Calculated properties

compound	space group	case	functional	theoretical largest eigenvalue gap in the neighborhood of the Fermi level [eV]	theoretical highest occupied to lowest unoccupied eigenvalue gap [eV]
Zn2Cd3MgO6	Cm, no. 8	Ga atom occupying a Cd lattice site (site 1 of 3), 1 of 6 replaced	HSE06	1.448	0.000
InGa2Al2P5	I-4m2	-	SCAN+rVV10	1.590	1.590